crystal, space group, case, theory, calculated Eg [eV]
W3Pt, Pm-3n, on the lattice of Nb3Pt, TPSS, 0.00
C2Cl6Zn, "P21/c, monoclinic", pressurized to 2 GPa, r²SCAN+rVV10, 3.58